vdW-DF-cx gives the (100) surface of BiAs [C2/m] (7.2 Å film) a work function of 4.29 eV.
LDA (VWN) predicts that a sheet of 2H-NbSe2 [P63/mmc] (1 layer) has a density of states within about 0.2 eV of the Fermi level of 0.929 states/eV per atom.
PBE predicts that a (11-20)-oriented molybdenum phosphide surface [P6₃/mmc] (d_slab = 12.9 Å) has a mean distance to the nearest neighbour of 2.401 Å, a distance between the film's outermost nuclei of 11.60 Å and a shortest distance between two atoms of 2.299 Å.
PBE predicts that a (010) film of TaWMo (about 14 Å thick (on the ordered crystal's own axes), with Ru for the outermost Mo) has a density of states within about 0.2 eV of the Fermi level of 0.652 states/eV per atom.
PBEsol predicts that the (010) surface of HfTiO4 [Pc] (9.9 Å film) has an electron affinity of 4.25 eV.
PBEsol gives a neutral Ge vacancy in Ge₃N₈Si₃ [R3] (28-atom host supercell, chemical potentials taken from the elemental phases) a formation energy of 8.52 eV.
HSE06 predicts that a (110)-oriented InN₂Sc surface [P4/mmm] (d_slab = 9.1 Å) has an electron affinity of 3.27 eV.
r²SCAN gives an isolated sheet of CdO₂Sn (remark: doubtful) an electron affinity of 3.64 eV.
PBEsol predicts that a (100)-oriented AlIn₂P₂Sb surface [Imm2] (d_slab = 6.3 Å) (remark: doubtful: the gap is so narrow that the bands may be crossed or inverted) has a calculated band gap of 0.14 eV.
PET-OMAD-S (machine-learned potential) predicts that the (100) surface of Na3Sn [I4/mmm] (4.8 Å film) has a surface energy of 0.27 J/m2.
MACE-MPA-0 (machine-learned potential) gives monoclinic AlGaO₃ [C2/m] a volume of 10.4 Å³/atom.
PBE gives C54-titanium disilicide ((001) biaxial strain, ε_∥ = +2.4%) a density of states within about 0.4 eV of the Fermi level of 0.361 states/eV per atom.